Ga4TeSeS2 (space group P3m1), -1% biaxial strain in the (0001) plane
functional: LDA
calculated min. direct gap: 0.377 eV

PbZnS2 (space group P-6m2), at 0.5 GPa
functional: PW91
calculated min. direct gap: 1.064 eV